We ran HSE06 hybrid DFT on a complex of Be incorporated on the Ga sublattice and Zn incorporated on the Ga sublattice in GaN (charge -1, spin 1/2, about C1 symmetry, nucleus: N with 1 Be at 1.83 Å and 3 Ga at 1.94 to 1.95 Å, 2.82 Å from the atom with the most spin) and found that its principal ¹⁴N hyperfine value (smallest in size) is 7.55 MHz, its principal ¹⁴N hyperfine value (middle in size) is 7.61 MHz, its principal ¹⁴N hyperfine value (largest in size) is 19.3 MHz and its core-polarization part of the isotropic ¹⁴N hyperfine coupling is -3.76 MHz.
We ran HSE06 hybrid DFT on C on B's site next to Si on B's site in h-BN (P63/mmc) (at the measured lattice, charge +1, spin 1/2, about C1 symmetry, nucleus: N with 2 B at 1.43 to 1.44 Å and 1 Si at 1.68 Å, 1.68 Å from the atom with the most spin) and found that its principal ¹⁴N hyperfine value (smallest in size) is 14.0 MHz, its principal ¹⁴N hyperfine value (middle in size) is 14.4 MHz, its principal ¹⁴N hyperfine value (largest in size) is 25.7 MHz and its core-polarization part of the isotropic ¹⁴N hyperfine coupling is -3.36 MHz.
When Sc on Al's site next to a vacancy of Al in wurtzite AlN (P63mc) (charge -1, spin 1, about Cs symmetry, nucleus: N with 4 Al at 1.88 to 1.90 Å, 2.9 Å from the atom with the most spin, mean of 2 alike) is calculated with HSE06 hybrid DFT, the principal ¹⁴N hyperfine value (smallest in size) is 0.79 MHz, the principal ¹⁴N hyperfine value (middle in size) is 0.80 MHz, the principal ¹⁴N hyperfine value (largest in size) is 3.89 MHz and the core-polarization part of the isotropic ¹⁴N hyperfine coupling is -0.93 MHz.
We ran HSE06 hybrid DFT on Tc incorporated on the Si sublattice in β-Si3N4 (#176) (charge -2, spin 1/2, about C1 symmetry, nucleus: N with 2 Si at 1.64 to 1.65 Å and 1 Tc at 1.96 Å, 1.96 Å from the atom with the most spin) and found that its principal ¹⁴N hyperfine value (smallest in size) is 1.44 MHz, its principal ¹⁴N hyperfine value (middle in size) is 2.70 MHz, its principal ¹⁴N hyperfine value (largest in size) is 9.99 MHz and its core-polarization part of the isotropic ¹⁴N hyperfine coupling is -1.24 MHz.